DFT results

compound	symmetry	method	remark	energy of formation [eV per atom]	measured
tetragonal Ge2SeTe	P4/mmm, tetragonal	DFT (r2SCAN)	-	-0.03	-
Zr6NiTe2	P-62m	SevenNet-0 (machine-learned potential)	-	-0.59	-
hexagonal Ti4SiN3	P6_3/mmc, hexagonal	DFT (PBEsol)	-	-1.67	-
tetragonal AgAl	P4/nmm, tetragonal	PET-OMat-S (machine-learned potential)	-	-0.06	-
rhombohedral Sc5Y2N7	R-3m, rhombohedral	DFT-LDA	-	-2.29	-
cubic NbBaO3	-	MACE-MPA-0 (machine-learned potential)	-	-2.91	-
Al2PSb	P3m1	revTPSS	-	-0.25	-
triclinic WGaAl5O12	P1, triclinic	DFT (PBE)	-	-2.56	-
tetragonal In2AuNi3	I4mm, tetragonal	DFT (PBE)	doubtful: it includes the strain energy of another functional's geometry	-0.03	-
monoclinic zirconium silicate (ZrSiO4)	P2_1, monoclinic	PW91	doubtful: it includes the strain energy of another functional's geometry	-2.95	ZrSiO4 (zircon, I41/amd): formation enthalpy -2033.4 kJ/mol (298 K)
Si2GeO6	C2	DFT-LDA	doubtful: it includes the strain energy of another functional's geometry	-2.63	-
tetragonal Au2ClBr	I4_1md, tetragonal	DFT (PBEsol)	doubtful: it includes the strain energy of another functional's geometry	-0.13	-